formula; space group; system; method; remark; result
HfZrO4; #7; Mg_Hf-V_O pair, at an O site coordinated by 2 Hf and 1 Zr (mean distance 2.11 Å), magnetic moment 0 μB in charge state +2 and 1 μB in charge state +1; DFT-HSE06; "one charge is never the lowest (negative U); one vibration describes it poorly; such values missed their lab check"; "1D effective phonon energy ħΩ, charge +2, +2/+1 CCD 64 meV; 1D effective phonon energy ħΩ, charge +1, +2/+1 CCD 27 meV"
monoclinic HfO2; #14; F_O-Lu_Hf pair, O site type: 3 × Hf at mean 2.08 Å, spin polarization 1 μB at q = +1 and 0 μB at q = 0; DFT-HSE06; such values missed their lab check; "1D effective phonon energy ħΩ, charge +1, +1/0 CCD 25 meV; E_rel (q = 0, from the q = +1 geometry) 1.31 eV; SHR in charge state 0, from the geometry of charge state +1 39; 1D effective phonon energy ħΩ, charge 0, +1/0 CCD 29 meV; spectral width of the emission at T = 0 K (e⁻ capture, initial q = +1) 0.56 eV"
β-Si3N4; -; P_Si-O_i pair, μ_tot(q = +1) = 0 μB, μ_tot(q = 0) = 1 μB, q = +1 in a metastable atomic configuration; DFT-HSE06; "it has rearranged away from the named sites; the pair isn't bound at some charges; one vibration describes it poorly; such values missed their lab check"; "1D effective phonon energy ħΩ, charge +1, +1/0 CCD 87 meV; SHR in charge state 0, from the geometry of charge state +1 100; 1D effective phonon energy ħΩ, charge 0, +1/0 CCD 38 meV"
beta-Ga2O3; C2/m; Li on Ga's site next to interstitial H, on the Ga site with 4 O neighbours at a mean 1.84 Å, net spin 2 μB at charge +1 and 1 μB at charge 0; DFT-r2SCAN; such values missed their lab check; "1D effective phonon energy ħΩ, charge +1, +1/0 CCD 34 meV; E_rel (q = 0, from the q = +1 geometry) 0.83 eV; SHR in charge state 0, from the geometry of charge state +1 17; 1D effective phonon energy ħΩ, charge 0, +1/0 CCD 39 meV; spectral width of the emission at T = 0 K (e⁻ capture, initial q = +1) 0.45 eV"
monoclinic ZrO2; P21/c; Sr on Zr's site, net spin 1 μB at charge +1 and 0 μB at charge 0; DFT-HSE06; "the same atoms are lower as another defect; such values missed their lab check"; "1D effective phonon energy ħΩ, charge +1, +1/0 CCD 28 meV; E_rel (q = 0, from the q = +1 geometry) 1.45 eV; SHR in charge state 0, from the geometry of charge state +1 41; 1D effective phonon energy ħΩ, charge 0, +1/0 CCD 32 meV; spectral width of the emission at T = 0 K (e⁻ capture, initial q = +1) 0.56 eV"
zinc-blende GaSb; -; V_Sb defect, overall spin moment 1 μB when the defect charge is 0, 0 μB when it is -1; DFT-HSE06; "one charge is never the lowest (negative U); the same atoms are lower as another defect; one vibration describes it poorly; such values missed their lab check"; "1D effective phonon energy ħΩ, charge 0, 0/-1 CCD 7 meV; SHR in charge state -1, from the geometry of charge state 0 46; 1D effective phonon energy ħΩ, charge -1, 0/-1 CCD 9 meV"
anatase TiO2; -; V_Ti defect, μ_tot(q = -2) = 0 μB, μ_tot(q = -3) = 1 μB, q = -2 in a metastable atomic configuration; DFT-r2SCAN; "one charge is never the lowest (negative U); one vibration describes it poorly; such values missed their lab check"; "1D effective phonon energy ħΩ, charge -2, -2/-3 CCD 77 meV; 1D effective phonon energy ħΩ, charge -3, -2/-3 CCD 36 meV"
zinc-blende ZnSe; #216; V_Zn defect, μ_tot(q = 0) = 0 μB, μ_tot(q = -1) = 1 μB, q = -1 in a metastable atomic configuration; DFT-HSE06; "one vibration describes it poorly; such values missed their lab check"; "1D effective phonon energy ħΩ, charge 0, 0/-1 CCD 24 meV; SHR in charge state -1, from the geometry of charge state 0 94; 1D effective phonon energy ħΩ, charge -1, 0/-1 CCD 20 meV"
InGaZnO4; #10; W_In-V_Zn pair, ordered-cation cell, In site, coordination number 6 (O), d_avg = 2.19 Å, M = 1 μB (q = +2), M = 0 μB (q = +1); DFT-r2SCAN; "one charge would lose its carrier to a band; such values missed their lab check"; "1D effective phonon energy ħΩ, charge +2, +2/+1 CCD 28 meV; E_rel (q = +1, from the q = +2 geometry) 0.43 eV; SHR in charge state +1, from the geometry of charge state +2 8.9; 1D effective phonon energy ħΩ, charge +1, +2/+1 CCD 33 meV; spectral width of the emission at T = 0 K (e⁻ capture, initial q = +2) 0.37 eV"
ZrSiO4; #141; Y_Zr defect, overall spin moment 2 μB when the defect charge is +1, 1 μB when it is 0; DFT-HSE06; such values missed their lab check; "1D effective phonon energy ħΩ, charge +1, +1/0 CCD 32 meV; E_rel (q = 0, from the q = +1 geometry) 1.31 eV; SHR in charge state 0, from the geometry of charge state +1 27; 1D effective phonon energy ħΩ, charge 0, +1/0 CCD 42 meV; spectral width of the emission at T = 0 K (e⁻ capture, initial q = +1) 0.67 eV"
hexagonal La2O3; -; Bi_La defect, overall spin moment 1 μB when the defect charge is +1, 0 μB when it is 0; DFT-r2SCAN; "one charge is never the lowest (negative U); such values missed their lab check"; "1D effective phonon energy ħΩ, charge +1, +1/0 CCD 30 meV; E_rel (q = 0, from the q = +1 geometry) 0.73 eV; SHR in charge state 0, from the geometry of charge state +1 17; 1D effective phonon energy ħΩ, charge 0, +1/0 CCD 34 meV; spectral width of the emission at T = 0 K (e⁻ capture, initial q = +1) 0.45 eV"
zinc-blende ZnTe; -; Cu_Zn defect, overall spin moment 1 μB when the defect charge is 0, 0 μB when it is -1; DFT-HSE06; such values missed their lab check; "1D effective phonon energy ħΩ, charge 0, 0/-1 CCD 10 meV; E_rel (q = -1, from the q = 0 geometry) 0.09 eV; SHR in charge state -1, from the geometry of charge state 0 6.3; 1D effective phonon energy ħΩ, charge -1, 0/-1 CCD 11 meV; spectral width of the emission at T = 0 K (e⁻ capture, initial q = 0) 0.10 eV"
alpha-quartz SiO2; #154; B_Si-Ge_Si pair, overall spin moment 1 μB when the defect charge is 0, 0 μB when it is -1; DFT-r2SCAN; such values missed their lab check; "1D effective phonon energy ħΩ, charge 0, 0/-1 CCD 25 meV; E_rel (q = -1, from the q = 0 geometry) 2.19 eV; SHR in charge state -1, from the geometry of charge state 0 34; 1D effective phonon energy ħΩ, charge -1, 0/-1 CCD 59 meV; spectral width of the emission at T = 0 K (e⁻ capture, initial q = 0) 0.60 eV"
rutile SnO2; P42/mnm; Ca on Sn's site, net spin 2 μB at charge +2 and 3 μB at charge +1, in a metastable form at charge +2; DFT-HSE06; "may be a broken-symmetry spin state; the spin is unsure; one charge would lose its carrier to a band; such values missed their lab check"; "1D effective phonon energy ħΩ, charge +2, +2/+1 CCD 26 meV; E_rel (q = +1, from the q = +2 geometry) 1.08 eV; SHR in charge state +1, from the geometry of charge state +2 29; 1D effective phonon energy ħΩ, charge +1, +2/+1 CCD 31 meV"
wurtzite ZnO; -; Bi_Zn defect, overall spin moment 0 μB when the defect charge is +3, 1 μB when it is +2; DFT-r2SCAN; "one charge would lose its carrier to a band; such values missed their lab check"; "1D effective phonon energy ħΩ, charge +3, +3/+2 CCD 23 meV; E_rel (q = +2, from the q = +3 geometry) 0.89 eV; SHR in charge state +2, from the geometry of charge state +3 29; 1D effective phonon energy ħΩ, charge +2, +3/+2 CCD 27 meV; spectral width of the emission at T = 0 K (e⁻ capture, initial q = +3) 0.34 eV"